According to DFT (r2SCAN), In2Pd8Pt (C2/m, monoclinic) has a C_abs/V of a small sphere in water (400–700 nm) of 19 μm²/μm³ and a C_abs/V of a small sphere in water (700–1350 nm) of 4.2 μm²/μm³.
According to r²SCAN+U, F6Rb2U (Immm, orthorhombic) has a formation enthalpy of -3.6 eV/atom.
At the DFT (r2SCAN) level, InPt9Sb2 (P4/mmm, tetragonal) shows a total DOS at the Fermi energy calculated with SOC of 0.35 per eV per atom.
At the hybrid DFT (HSE06) level, AgAuMnO4 (Imma, orthorhombic) shows a calculated energy band gap of 1.3 eV.
According to r²SCAN+U, CaIn4MnO8 (R3m, rhombohedral) has a formation enthalpy of -2.1 eV/atom.
At the hybrid DFT (HSE06) level, Ca2LiPuS4 (P2/m, monoclinic) shows a calculated direct band gap of 1.61 eV.
According to r²SCAN+rVV10 shifted to the HSE06 gap, C5H2S4 (P2_12_12_1, orthorhombic) has a calculated optical absorption onset relative to E_g of 0.37 eV, an E_onset (direct absorption, α = 10/μm) of 2.89 eV, an absorption coefficient at 589 nm from direct transitions of 0.00 per μm and an ideal PCE at 0.5 μm absorber thickness (direct transitions only) of 5.8 %.
At the DFT (r2SCAN) level, Cu4Ge4Ta5 (I4/m, tetragonal) shows a Bader partial charge averaged over Ta sites of 0.93 e, a Bader partial charge averaged over Cu sites of -0.13 e and a Bader partial charge averaged over Ge sites of -1.03 e.
At the DFT (r2SCAN) level, As3La2Rh4Sn (P-4m2, tetragonal) shows a color coordinate L* of 73, a CIE 1976 a* coordinate of 2, a b* coordinate in CIELAB colour space of 3 and a C* value in CIELAB color space of 4.
At the DFT (r2SCAN) level, Au6HfZn6 (P6/mmm, hexagonal) shows a (ρλ)_max (worst transport axis) of 31.7 ×10⁻¹⁶ Ω m².
At the DFT (r2SCAN) level, H8Rb3Tc (I-42m, tetragonal) shows an n-type DOS effective mass of 1.8 m0, a conduction band effective density of states N_c at 300 K of 6.1e+19 cm^-3, a ΔE to next CB of 0.72 eV, a hole effective mass of 19 m0, a hole DOS effective mass of 24 m0 and an effective DOS N_v (T = 300 K) of 2.9e+21 cm^-3.
At the hybrid DFT (HSE06) level, CoMnO4 (C2/m, monoclinic) shows a largest absolute integrated magnetization in any Mn atomic sphere of 2.68 μ_B and a largest absolute integrated magnetization in any Co atomic sphere of 1.10 μ_B.
At the DFT (r2SCAN) level, orthorhombic AlB14Mg shows a calculated energy band gap of 0.0 eV.
At the DFT (r2SCAN) level, Zr3Ni12In (P4/mmm) (remark: metallic, and in good metals electrons carry most of the heat) shows a Pugh's ratio B/G of 2.14, a longitudinal sound velocity of 5.79 km/s, a transverse speed of sound of 3.11 km/s, a mean sound velocity v_m of 3.47 km/s, a Debye characteristic temperature of 442 K and a minimum lattice thermal conductivity κ_min of 1.2 W m⁻¹ K⁻¹.
According to DFT (r2SCAN), Cu2IrZn2 (C2/c, monoclinic) has an interband ε_2 at 3 eV of 13 and an interband ε_2 at 5 eV of 7.8.
At the r²SCAN+rVV10 shifted to the HSE06 gap level, AgRbTe3Th (Cmcm, orthorhombic) shows a n_a(589 nm) of 3.23, a n_b(589 nm) of 2.88 and a c-axis refractive index at 589 nm of 3.20.